Simulation summary

WC-type NbN [P-6m2] by revPBE (remark: doubtful: it includes the strain energy of another functional's geometry) => energy relative to the rock-salt phase -178.1 meV/atom
alpha-GeSe [Pnma, #62] by DFT-LDA (remark: doubtful: it includes the strain energy of another functional's geometry) => energy relative to the rock-salt phase 23.98 meV/atom
GeS [Ibam, #72] by RPBE (remark: doubtful: it includes the strain energy of another functional's geometry) => energy relative to the rock-salt phase 65.57 meV/atom
α-GeTe by rev-vdW-DF2 => energy relative to the rock-salt phase -16.78 meV/atom
AgCl [Pm-3m] by GGA-PBEsol => energy relative to the rock-salt phase 120.3 meV/atom
α-CsCl [Pm-3m, #221] by PBE+D4 (remark: doubtful: it includes the strain energy of another functional's geometry) => energy relative to the rock-salt phase 24.15 meV/atom